DFT results

LDA run on BGaNP (C2/m), sheet, 3-layer-thick film finished: electron affinity (EA) = 4.41 eV
r2SCAN run on As₃Ir₆SiSr (P6̄m2) finished: length of lattice vector a = 7.181 Å, unit cell dimension c = 3.879 Å
HISS run on Cu-Zn-Al compound Cu₂ZnAl₂ (Pmmn), (100) face, 4.1-Å-thick slab (remark: doubtful: it includes the strain energy of another functional's geometry) finished: specific surface energy = 1.26 J m-2
PBEsol run on Mg-Au-Sn compound Mg₂Au₄Sn (C2/m), silver-for-gold substitution (next to 8 Au and 6 Mg), 1-in-24 replacement finished: length of lattice vector a = 8.208 Å, unit cell dimension b = 4.599 Å, unit cell dimension c = 14.31 Å, mean distance between the dopant and its 14 nearest neighbours = 3.010 Å, relative change in mean atomic volume = -0.156 %